{"formula": "amorphous In-Ga-Zn oxide (In:Ga:Zn = 2:3:1)", "case": "O atom (neighbours Ga at 1.93 Å (which has 5 O), Zn at 1.98 Å (4 O), In at 2.14 Å (6 O); 3.54 Å from the defect) at an O vacancy with one H 2.0 Å away (charge -1; as H on metal; the missing O was bonded to 1 In and 2 Ga; the metals nearest to the vacant site are In at 1.5 Å, Ga at 2.0 Å, Ga at 2.6 Å, Zn at 3.3 Å and Ga at 3.4 Å)", "xc": "r²SCAN", "remark": "not checked against measurements; a learned potential made the glass; it may ionize in a larger cell; metals trap two of the electrons, and in HSE06 such forms are almost never as stable as charge +1; without the cell's charged background, about 0.2 eV higher per unit of positive charge; with the core hole its sign may differ", "initial-state O 1s binding-energy shift (relative to its element's mean in the defect-free film) [eV]": 0.12, "initial-state O 1s binding-energy shift (relative to the same atom without the defect) [eV]": -0.43}
{"formula": "amorphous 2:1:2 indium-gallium-zinc oxide", "case": "O atom (bonded to 1 In and 3 Zn; 3.93 Å from the defect) at an O vacancy (charge +2; the missing O was bonded to 1 In, 1 Ga and 2 Zn; nearest metals Ga at 2.1 Å, Zn at 2.4 Å, In at 2.6 Å, Zn at 2.8 Å and In at 3.1 Å)", "xc": "r²SCAN", "remark": "not checked against measurements; a learned potential made the glass; includes a lasting rearrangement of the glass; without the cell's charged background, about 0.2 eV higher per unit of positive charge; with the core hole its sign may differ", "initial-state O 1s binding-energy shift (relative to its element's mean in the defect-free film) [eV]": 0.30, "initial-state O 1s binding-energy shift (relative to the same atom without the defect) [eV]": -0.01}
{"formula": "a-InGaZnO4 obtained at a quenching rate of 3 K ps⁻¹", "case": "O atom (bonded to 2 In and 1 Zn; 3.46 Å from the defect) at an O vacancy holding one H (charge -1; as H on metal; the missing O was bonded to 2 In and 2 Zn; nearest metals In at 1.7 Å, Zn at 1.9 Å, In at 2.1 Å, Zn at 2.4 Å and Ga at 3.4 Å)", "xc": "r²SCAN", "remark": "not checked against measurements; a learned potential made the glass; it may ionize in a larger cell; metals trap two of the electrons, and in HSE06 such forms are almost never as stable as charge +1; without the cell's charged background, about 0.2 eV higher per unit of positive charge; with the core hole its sign may differ", "initial-state O 1s binding-energy shift (relative to its element's mean in the defect-free film) [eV]": -0.41, "initial-state O 1s binding-energy shift (relative to the same atom without the defect) [eV]": -0.01}
{"formula": "amorphous In-Ga oxide (In:Ga = 2:1)", "case": "O atom (bonded to 2 In and 2 Ga; 2.91 Å from the defect) at an O vacancy holding one H (charge -1; as H on metal; the missing O was bonded to 1 In and 2 Ga; nearest metals In at 1.5 Å, Ga at 2.1 Å, Ga at 2.1 Å, In at 3.2 Å and Ga at 3.4 Å)", "xc": "r²SCAN", "remark": "not checked against measurements; a learned potential made the glass; the structure isn't a minimum in HSE06; it may ionize in a larger cell; metals trap two of the electrons, and in HSE06 such forms are almost never as stable as charge +1; without the cell's charged background, about 0.2 eV higher per unit of positive charge; with the core hole its sign may differ", "initial-state O 1s binding-energy shift (relative to its element's mean in the defect-free film) [eV]": 0.16, "initial-state O 1s binding-energy shift (relative to the same atom without the defect) [eV]": 0.07}